Crystal	Space group	System	Theory	Remark	Minimum anti-site pair energy [eV]
orthorhombic Zr5Ge2Bi2	Cmce	-	r²SCAN	-	1.20
orthorhombic BaAu2SnSe4	I222	elements: metals	r²SCAN	-	1.33
orthorhombic SrSi	P212121	elements: metals	r²SCAN	another defect is cheaper	3.56
hexagonal YCo	P63/mmc	-	r²SCAN	another defect is cheaper	3.94
rhombohedral LiMgInTeO6	R3	elements: metals	r²SCAN	-	-0.04
B2 LuIr	-	elements: metals	r²SCAN	-	4.97
trigonal MnFe3GeTe2Br2	P3m1	elements: metals	r²SCAN	-	1.20
cubic PaPtAl	F-43m	elements: metals	r²SCAN	-	1.86
D03 Mn3Si	-	-	r²SCAN	-	1.42
rhombohedral Sc2In2S	R-3m	-	r²SCAN	another defect is cheaper	1.96
hexagonal MgWN2	P63/mmc	elements: metals	r²SCAN	-	6.60
tetragonal ScMnP	P4/nmm	-	r²SCAN	-	1.73
tetragonal Ca3Ga2	P42/mnm	elements: metals	r²SCAN	-	1.07
SrOsSi	P4/nmm	elements: metals	r²SCAN+rVV10	-	3.12
hexagonal TbCrSi	P-62m	-	r²SCAN	-	1.70
Zr2N2Po	P21/m	elements: metals	r²SCAN	another defect is cheaper	10.90
trigonal Ac4CdP4Te	P3m1	elements: metals	r²SCAN	-	1.34
Cu2InBS4	I-4	elements: metals	HSE06	-	1.02